DFT results

Task: estimate the WC result for HfAuGa in F-43m.
Answer: conduction-band effective mass 0.35 m_0